Simulation summary

Ba3La4O9 in R3, No. 146, Sr_La / r²SCAN, against HSE06's band edges / donor CTL below the CB minimum: 3.44 eV / acceptor transition level relative to the valence band maximum: 0.93 eV / deepest defect level measured from the nearest band edge: 0.93 eV / defect-related photoluminescence (PL) peak energy: 2.64 eV / classical capture barrier: 1.62 eV
SrGe2 in P-3m1, No. 164 / r²SCAN+rVV10 / E_f: -0.59 eV atom⁻¹
NiAuSn2 in P-3m1, No. 164 / LDA / bulk modulus K: 124 GPa
HgCdTe2 in P-4m2 / PBEsol / net magnetization: 0.00 μ_B/atom
Hf3As (1 0 0) in C2/c, No. 15 / r2SCAN / surface energy: 1.80 J m⁻²
Mg3BN3 in P4/mmm, No. 123 / HSE06 with spin-orbit coupling / calculated electronic band gap: 1.26 eV
Ca2MnAlO5 (1 0 1) in Ima2, No. 46 / r2SCAN / surface energy: 1.44 J m⁻²
ordered Mg0.75Cd0.25Se in I-42m, No. 121 / r²SCAN+rVV10 / mass density: 3.92 g/cm3 / E_compound − E_competing phases: 15 meV per atom / E_coh: 3.46 eV atom⁻¹
Ca2Zn5Si in Amm2 / r2SCAN / E_f: -0.31 eV atom⁻¹
ZrOTe in P4/nmm, No. 129 / HSE06 / V/N: 21.0 Å³ per atom
Na3Ca3AlSb4 in P6_3mc, No. 186 / r²SCAN+rVV10 / net magnetization: 0.00 μ_B/atom
Y3BiS6 in P2_1/m, No. 11 / r²SCAN+rVV10 / smallest splitting between the lowest and next conduction bands near the conduction band minimum: 0.43 eV / smallest principal value of the conduction-band effective mass tensor: 0.50 mₑ / effective electron mass mn* in the direction of largest mass: 1.79 mₑ / energy of the lowest opposite-spin conduction state above the conduction band minimum: 0.00 eV / energy separation to the next conduction band at the CBM: 0.65 eV / minimum VB1–VB2 splitting over states near the VBM: 0.27 eV
BaPt2SnSb (1 0 0) in P2_1/m, No. 11 / RPBE (remark: on (100), next to Pt) / activation barrier Ea for dissociating gaseous H2 on the surface, calculated with the RPBE functional: 0.49 eV / H2 dissociation TS energy (RPBE): 0.49 eV / E_ads(dissociated H2, adjacent fragments, RPBE): 0.21 eV
Mo4N3 (0001) in P6_3/mmc, No. 194 / r2SCAN / surface energy: 2.00 J m⁻²
Pd8Si in I4/mmm, No. 139 / r²SCAN+rVV10 / E_f: -0.20 eV atom⁻¹
Ba4SrHf5O15 in R-3m, No. 166 / HSE06 / calculated band gap with SOC: 5.13 eV
Ba2Ta2O7 in Imma, No. 74 / r2SCAN / net magnetization: 0.00 μ_B/atom
Gd8InAl7O24 in P-1 / r2SCAN / G-modulus: 108 GPa / E: 273 GPa
Mo3N2 in Immm, No. 71 / r2SCAN / net magnetization: 0.00 μ_B/atom
ZrTe2S in P2_1/m, No. 11 / rev-vdW-DF2 / V/N: 27.2 Å³ per atom
SrMg2(PO4)2 in P-3, No. 147 / r2SCAN / single-particle level of the hole polaron measured from the VBM: 3.04 eV / EST (hole): 1.355 eV
ordered Hg0.5Cd0.5S in I-42d, No. 122 / r²SCAN+rVV10 / mass density: 6.19 g/cm3 / E_compound − E_competing phases: 26 meV per atom / E_coh: 2.54 eV atom⁻¹
Y3GeS2 in P-3m1, No. 164 / r²SCAN+rVV10 / E_f: -1.91 eV atom⁻¹
PrAuSb2 in P4/nmm, (111) surface / r²SCAN+rVV10 / surface energy: 0.93 J m⁻²
Mg2Ag5Zn5 in C2/m, No. 12 / r²SCAN+rVV10 / G-modulus: 32 GPa / E: 87 GPa
chalcopyrite CuGaS2 / an optimally tuned hybrid (PBE-based, with a spin-orbit correction) / min. direct gap minus Eg (optimally tuned hybrid DFT): 0.00 eV
Ho2In (11-20) in P6_3/mmc, No. 194 / r2SCAN (remark: on (11−20), with the saddle 0.14 eV below the gas) / ΔE‡_diss from H2(g) (r²SCAN): 0 eV
CaNi4Zn in Cmmm, No. 65 / r²SCAN+rVV10 / mean surface energy of the equilibrium morphology: 1.956 J m⁻² / relative area of the most exposed facet family in the Wulff construction: 21 % / equilibrium crystal shape (ECS) flatness: 1.04 / particle elongation (Gibbs–Wulff construction): 1.11 / sphericity of the Wulff shape: 0.96 / formation energy ΔEf for a 5 nm crystallite: 0.053 eV atom⁻¹
Ag2HgSnTe2Se2 in C2 / r²SCAN+rVV10, harmonic / lowest zone-centre optical mode frequency calculated with r2SCAN (negative if imaginary): -10 1/cm / highest Γ-point phonon frequency without LO-TO splitting (r2SCAN): 212 1/cm / r2SCAN minimum phonon frequency ω_min over cell-doubling modes (< 0 if imaginary): -6 1/cm / r2SCAN most negative phonon frequency (0 if no imaginary modes): -10 1/cm / upper limit of the r2SCAN phonon spectrum: 220 1/cm
DyRh3Si2 in P6/mmm, No. 191 / r2SCAN (remark: 4f moments left out) / net magnetization: 0.00 μ_B/atom
Ca24Co5RhO36 in P-3, No. 147 / r²SCAN+U / G-modulus: 65 GPa / E: 165 GPa
Mg4Ta2O9 in P3c1, No. 158 / r2SCAN / E_f: -3.07 eV atom⁻¹